Calculated properties

SnO$_{2}$:Ce (P42/mnm, 2.08% of Sn sites, [Ce] = 5.7×10²⁰ cm⁻³), neutral dopants arranged periodically, fixed undoped r2SCAN cell, without spin-orbit interaction
functional: TASK on r2SCAN geometries
remark: not checked against measurements
relative conduction band velocity at E$_{F}$ assuming one electron per dopant (doped over undoped, with the dopant-array band-folding correction): 0.93
fraction of spectral weight remaining in the unfolded conduction band at the one-electron-per-dopant filling level: 80 %
Ce-projected weight of the conduction band at the E$_{F}$ expected for one electron per dopant: 7.5 %
conduction-band character from the original atom on the dopant site before substitution, at the one-electron-per-dopant Fermi level: 1.2 %

gaseous SiF2BrI, name: bromodifluoroiodosilane
functional: ωB97M-V//ωB97X-D3(BJ)
I 5p contribution to the hole orbital after ionisation without geometry relaxation: 85 %
Br 4p contribution to the hole orbital after ionisation without geometry relaxation: 13 %
rms radius of the hole orbital for vertical ionization: 1.9 angstrom

non-crystalline In-Ga oxide of metal composition In:Ga = 1:2, O atom (neighbours Ga at 2.02 Å (which has 5 O), In at 2.07 Å (5 O), In at 2.11 Å (5 O), Ga at 2.20 Å (5 O); 2.73 Å from the defect) at an O vacancy (charge 0; the missing O was bonded to 2 In and 2 Ga; nearest metals Ga at 1.5 Å, In at 1.9 Å, In at 2.3 Å, Ga at 2.5 Å and Ga at 3.4 Å)
functional: LAK ΔSCF on r2SCAN geometries
remark: not checked against measurements; a learned potential made the glass
O 1s core-level shift (CLS) from the mean O binding energy in the pristine film: -0.49 eV

amorphous In-Ga-Zn-O (In:Ga:Zn = 2:1:3), Ga atom (bonded to 5 O; to 4 O without the defect; 3.98 Å from the defect) at an O vacancy (charge +2; the missing O was bonded to 1 In and 2 Zn; nearest metals Zn at 2.2 Å, Zn at 2.3 Å, In at 2.4 Å, Zn at 3.1 Å and In at 3.1 Å)
functional: HSE06 on r2SCAN geometries
remark: such values missed their lab check; a learned potential made the glass
gallium-71 quadrupolar coupling C_Q: 14.9 MHz

amorphous In-Ga-Zn-O (In:Ga:Zn = 3:2:1), In atom (with a share of the trapped electrons; neighbours O at 2.11, 2.12, 2.23 and 2.63 Å; nearest metal In at 2.86 Å; 2.5 Å from the defect) at an O vacancy holding one H (charge -1; as H on metal; the missing O was bonded to 2 In and 1 Zn; nearest metals In at 2.0 Å, Zn at 2.3 Å, In at 2.5 Å, Ga at 2.8 Å and Ga at 3.4 Å)
functional: r2SCAN ΔSCF
remark: not checked against measurements; a learned potential made the glass; it may ionize in a larger cell; metals trap two of the electrons, and in HSE06 such forms are almost never as stable as charge +1; without the cell's charged background, about 0.2 eV higher per unit of positive charge
In 3d core-level shift (CLS) from the mean In binding energy in the pristine film: -0.63 eV

Ta segregated to the coincidence interface between Ru(0001) and Si-terminated 3C-SiC(111), 1 solute per 0.76 nm², 4:3 surface unit cell match, twist angle 30°, SiC strain 1.4% and 1.4%
functional: DFT-r2SCAN
remark: this method missed its lab check; an idealized interface, with no sites tried inside the SiC; a lower, rearranged form on a fracture surface isn't counted
change in Griffith work of interfacial separation per solute atom (Rice-Wang, negative if embrittling), solute on the ruthenium fracture surface: 0.50 eV
change in ideal work of separation per area, solute remaining on the Ru surface: 0.11 J/m^2

atomic H adsorbed on fluorinated monoclinic ZrO2(-111), with 18.0 F per nm², adsorbate surface density 0.75 × 10¹⁸ m⁻²
functional: HSE06-D3//r2SCAN+rVV10
remark: not checked against measurements; the surface is metastable, as it has a lower form; a bond of the surface opens
adsorbate binding energy E$_{b}$ (more negative = stronger binding): -1.11 eV
ΔE$_{ads}$ relative to ½ H$_{2}$(g): 1.16 eV

a-InGaZnO$_{4}$ at a low density of 5.53 g/cm³, Ga atom (bonded to 4 O; 3.87 Å from the defect) at an O vacancy holding one H (charge +1; as H on metal; the missing O was bonded to 3 Ga and 1 Zn; nearest metals Ga at 2.1 Å, Zn at 2.2 Å, Ga at 2.4 Å, Ga at 2.5 Å and Ga at 3.1 Å)
functional: HSE06 on r2SCAN geometries
remark: such values missed their lab check; a learned potential made the glass; the structure isn't a minimum in HSE06
gallium-71 quadrupolar coupling C_Q: 16.5 MHz